DFT results

| formula | symmetry | system | functional | remark | result |
|---|---|---|---|---|---|
| cubic RuCo | Pm$\bar{3}$m | - | BLYP | - | calculated bandgap 0.0 eV |
| orthorhombic ordered Ga$_{0.75}$Al$_{0.25}$P | Pmm2 | +3.38% shear strain between [100] and [010] | PBEsol | - | calculated bandgap 1.3 eV |
| monoclinic MnPS$_3$ (manganese thiophosphate) | C2/m | - | r2SCAN | doubtful | hole effective mass (harmonic mean over directions) 1.031 m0 |
| Ga2PAs | Pmn21 | on the lattice of In2PAs | r2SCAN | - | incompressibility 17 GPa |
| tetragonal ZrNi$_4$As$_2$ | P4$_2$/mnm | -2% biaxial strain in the (001) plane | PET-MAD-S 1.6 (machine-learned potential) | - | mean atomic volume 13 Å3/atom |
| tetragonal Sr$_2$SnPbO$_6$ | I4/m | - | SevenNet-0 (machine-learned potential) | - | lowest optical-branch frequency at the BZ center (negative for an imaginary mode) -108.7 cm^-1 |
| rhombohedral TiSn$_3$S$_8$ | R$\bar{3}$m | +3% uniaxial strain along [11-20], other dimensions held | HSE06 | - | calculated bandgap 1.2 eV |
| PbZnSe2 | - | sheet, +3% biaxial strain in its plane | LDA | without LO-TO splitting | maximum zone-center phonon frequency (no LO-TO splitting) 239 cm^-1 |
| orthorhombic ordered Sn$_{0.5}$Si$_{0.25}$Ge$_{0.25}$O$_2$ | Immm | +3% biaxial strain in the (001) plane, other dimensions held | PBE | - | hole effective mass (harmonic mean over directions) 1.459 m0; energy relative to the unstrained structure 32.92 meV per atom; avg. in-plane stress (+ = tension) 15.65 GPa |
| orthorhombic EuAg$_2$Sn$_3$Sb | Pnma | - | PBE+U | - | total magnetic moment per atom 1.0 μB/atom |
| trigonal PbSi$_2$C$_3$ | P3m1 | - | LAK | - | calculated E$_g$ (direct) 1.280 eV |
| Cd2SeS | P-4m2 | +1% uniaxial strain along [100] | CHGNet 0.3.0+D3(BJ) (machine-learned potential) | - | energy relative to the unstrained structure 0.152 meV per atom; uniaxial stress (tension positive) 0.161 GPa |